Formula	Space group	Case	Functional	Density of states within about 0.4 eV of the Fermi level [states/eV per atom]
Zr2HfSc	P4/mmm, No. 123	Ta substituting for Hf, 1 in 8	r2SCAN meta-GGA	1.355